Q: What does HSE06 hybrid DFT give for As_In near the HfO2/In-terminated InAs(001) interface (6.7 Å into the InAs from interface 2, the lower cation-terminated (001) face of InAs against HfO2, at a site bonded to 4 As) (remark: one site in one model; one charge is only metastable; this method missed its lab check)?
A: The ET,vert(+2→+1) − EV(InAs) is 0.52 eV, the reorganisation energy released in charge state +1 after vertical charge transition from +2 is 0.20 eV, the ET,vert(+1→+2) − EV(InAs) is 0.09 eV, the reorganisation energy released in charge state +2 after vertical charge transition from +1 is 0.23 eV and the mass-weighted displacement ΔQ between charge states +2 and +1 is 2.9 amu^½ Å.